## clean InN(0001) 2x2, In adatom model, neutral Ge atom on In's site, surface cell area 1.30 nm²
rev-vdW-DF2//r2SCAN+rVV10 results
remark: r2SCAN+rVV10 missed its lab check; the polar slab has an unscreened field
segregation energy from the fifth atomic layer to an adatom's place (negative if favourable): 0.45 eV
ΔE_seg, 5th atomic layer → outermost-layer site bearing an adatom (< 0 if favourable): -0.15 eV
surface segregation energy from the fifth atomic layer to a threefold site (negative if favourable): 0.39 eV
energy of segregation to atomic layer 3 from atomic layer 5 (negative values favor segregation): -0.22 eV